DFT results

hydrolysis of In(OH)2(H2O)–AsH2 (a cluster mimicking InAs) at the In–As bond promoted by NH3(aq), 3 further explicit waters, etchant at 1 mol/L, an alternative to the lowest path found, hydrolysis by PBE0-D3(BJ)/SMD//B3LYP-D4 (remark: this method missed its lab check; the metal has fewer neighbors than in many solids, so may react far more easily than its film; the metal may hold too few waters; ωB97M-V's barriers on metals are below measured ones) -> Gibbs free energy barrier at 25 °C (largest rise from the reactants or any preceding minimum) 111.1 kJ mol⁻¹